Calculated properties

compound; symmetry; functional; mean nearest-neighbour (NN) distance of aluminum for a coordination number of 5 [Å]; mean nearest-neighbour (NN) distance of gallium for a coordination number of 5 [Å]
GaAl2PO7; Cm, No. 8; r²SCAN; 1.864; 1.926